Calculated properties

* low-density a-InGaZnO₄ (ρ = 5.24 g/cm³), O atom (neighbours Ga at 1.83 Å (which has 2 O), Zn at 1.87 Å (3 O), Zn at 1.98 Å (4 O); 2.76 Å from the defect) at an O vacancy holding one H (charge 0; as H on metal; the missing O was bonded to 2 Ga and 1 Zn; nearest metals Ga at 2.1 Å, Ga at 2.5 Å, Zn at 2.7 Å, Ga at 3.4 Å and In at 3.4 Å): HSE06 on r²SCAN geometries (remark: a learned potential made the glass; this form is never the stable one in HSE06) N_s↑ − N_s↓ in the atom's PAW sphere 0.008 electrons, p-orbital spin population in the atom's PAW sphere 0.085 electrons